Computed values

HSE06 run on KTh2(PO4)3 (C2/c) finished: calculated energy band gap = 7.01 eV
HSE06 run on BiAl2O3F3 (P31m) finished: calculated energy band gap = 6.17 eV
r²SCAN run on MgTi3V2Si2O16 (P-4) finished: calculated energy band gap = 3.30 eV
r²SCAN run on KScOF2 (P4/mmm) finished: calculated energy band gap = 4.09 eV
HSEsol run on In2TeS2 (I4_1md) finished: calculated energy band gap = 2.48 eV
r2SCAN+rVV10 run on Sn2Te5 (R-3m) finished: calculated energy band gap = 0.00 eV
r²SCAN run on TaNi4Pb (Cmcm) finished: calculated energy band gap = 0.00 eV
HSE06 run on Cs2Sr3Ti4O11F2 (I4/mmm) finished: calculated energy band gap = 2.97 eV
HSE06 run on melilite-type Pb2ZnSi2O7 finished: calculated energy band gap = 4.17 eV
HSE06 run on CuAsSe2 (Cmc2_1) finished: calculated energy band gap = 0.00 eV
r²SCAN run on CsSc2ThTe2 (P-3m1) finished: calculated energy band gap = 0.00 eV
DD-RSH-CAM with spin-orbit coupling run on Zn20Ge2Si18AsN39 (P1) finished: calculated energy band gap = 3.74 eV